Simulation summary

When HfCp2Cl2 adsorbed on amorphous SiO2 with 4.1 F per nm² (0.69 intact molecules per nm²) is calculated with HSE06-D3//r2SCAN+rVV10 (remark: not checked against measurements; one small patch, and a learned potential made the glass; the surface is metastable, as it has a lower form), the binding energy to the surface (negative if bound) is -0.91 eV.
When butanal adsorbed on Si(100)-(2×1), with one Cl on each dimer atom (0.85 intact molecules per nm²) is calculated with ωB97M-V//r2SCAN+rVV10 (remark: not checked against measurements; at best metastable, as a reacted form is lower in r2SCAN+rVV10), the binding energy to the surface (negative if bound) is -0.34 eV.